Within HSE06 hybrid DFT, MnPtCu2 (space group P4/mmm) is found to have a net magnetization of 1.2 Bohr magnetons per atom.
W4Mn3 (space group R-3m, rhombohedral) was studied in r2SCAN meta-GGA (remark: doubtful), where its net magnetization equals 0.4 Bohr magnetons per atom.
BaEr2NiO5 (space group Immm) was studied in r2SCAN meta-GGA, where its net magnetization equals 0.9 Bohr magnetons per atom.
Within r2SCAN meta-GGA, RuNi3Cu3 (space group I4mm) is found to have a net magnetization of 0.3 Bohr magnetons per atom.
Within PBEsol+SOC, NiCo6Ge (space group P-6m2, hexagonal) (-1.5% biaxial strain in the (0001) plane) is found to have a net magnetization of 1.1 Bohr magnetons per atom.
Within TASK, U2O2Cl5 (space group Cmmm, orthorhombic) is found to have a net magnetization of 0.3 Bohr magnetons per atom.
Ba2RuZnO6 (space group Fm-3m, cubic) was studied in LAK (remark: not the ground state), where its net magnetization equals 0.2 Bohr magnetons per atom.
UNTe (space group P4/nmm, tetragonal) was studied in HSEsol, where its net magnetization equals 0.3 Bohr magnetons per atom.
Within HISS, Pt5Ni2 (space group I4/mmm) (+1.5% uniaxial strain along [110]) (remark: doubtful: the cells may be in different spin or electronic states, so their differences needn't come from the stated change) is found to have a net magnetization of 0.6 Bohr magnetons per atom.
Pt3Au3NiSn (space group Amm2, orthorhombic) was studied in r2SCAN meta-GGA, where its net magnetization equals 0.1 Bohr magnetons per atom.
Within r2SCAN meta-GGA, NbW2Co4 (space group I4mm, tetragonal) (on the lattice of NbW2Mo4) is found to have a net magnetization of 1.2 Bohr magnetons per atom.
Within r2SCAN meta-GGA, Ba6Mn2N6O (space group R-3) is found to have a net magnetization of 0.1 Bohr magnetons per atom.
Within PBEsol+SOC, LaFe3O4 (space group Pm-3n, cubic) is found to have a net magnetization of 1.2 Bohr magnetons per atom.
CoCu3Al3 (space group R3m, rhombohedral) was studied in HISS, where its net magnetization equals 0.3 Bohr magnetons per atom.
Fe2PdPtTe8 (space group C2/m, monoclinic) (+2% biaxial strain in the (001) plane) was studied in PBEsol+SOC, where its net magnetization equals 0.1 Bohr magnetons per atom.
MoRhCoCu (space group F-43m) was studied in DFT-LDA (remark: not the ground state), where its net magnetization equals 0.0 Bohr magnetons per atom.
Within r2SCAN meta-GGA, IrRh2Fe3Pd2 (space group Fmmm) is found to have a net magnetization of 1.4 Bohr magnetons per atom.
TaRuCoAl (space group Pmmm, orthorhombic) was studied in BEEF-vdW, where its net magnetization equals 0.2 Bohr magnetons per atom.
USb (space group P63/mmc, hexagonal) (started as NiAs type) was studied in MS0, where its net magnetization equals 1.4 Bohr magnetons per atom.
Within HSE06 hybrid DFT, Cu2CoAl2 (space group I4/mmm, tetragonal) is found to have a net magnetization of 0.4 Bohr magnetons per atom.
Within BEEF-vdW, Ti7In4 (space group R-3m) (remark: doubtful) is found to have a net magnetization of 0.1 Bohr magnetons per atom.
CrGaB2O6 (space group R-3, rhombohedral) (+2.25% uniaxial strain along [0001], other dimensions held) was studied in rSCAN, where its net magnetization equals 0.3 Bohr magnetons per atom.
Within PBEsol+SOC, Ti2Rh2CoCuAl2 (space group P-4m2, tetragonal) is found to have a net magnetization of 0.1 Bohr magnetons per atom.
Y2CoIr2Au (space group C2/m, monoclinic) was studied in HISS, where its net magnetization equals 0.3 Bohr magnetons per atom.
In experiments on unstrained YCo2 (amorphous), the saturation moment per atom is 1.07 μB (per Co atom, extrapolated to 0 K). cubic Laves phase YCo2 (space group Fd-3m, cubic) (-1.6% biaxial strain in the (111) plane) was studied in mBEEF, where its net magnetization equals 0.6 Bohr magnetons per atom.
H4NiO2I2 (space group Pmna, orthorhombic) (at 2.5 GPa) was studied in revM06, where its net magnetization equals 0.2 Bohr magnetons per atom.
Within SCAN+rVV10, Co2Ag3Al3 (space group P4/mmm, tetragonal) (at 7.5 GPa) is found to have a net magnetization of 0.3 Bohr magnetons per atom.
Within DFT-LDA, Ir3Co (space group C2/m) (spins parallel) (remark: doubtful) is found to have a net magnetization of 0.2 Bohr magnetons per atom.
Within r2SCAN meta-GGA, Cr4NiGaS8 (space group F-43m) (remark: doubtful: the run may have ended in a false, metastable or unconverged electronic or spin state) is found to have a net magnetization of 0.9 Bohr magnetons per atom.
Within PBEsol+SOC, NbCo3Zn2 (space group P4/mmm, tetragonal) is found to have a net magnetization of 0.0 Bohr magnetons per atom.
FeCo6Ga3 (space group P21/m) (+1.5% uniaxial strain along [100]) was studied in DFT (PBEsol), where its net magnetization equals 0.9 Bohr magnetons per atom.
Within r2SCAN meta-GGA, Mn8CoNi3Al4 (space group P-43m, cubic) (+1.6% uniaxial strain along [110]) (remark: doubtful: the cells may be in different spin or electronic states, so their differences needn't come from the stated change) is found to have a net magnetization of 1.8 Bohr magnetons per atom.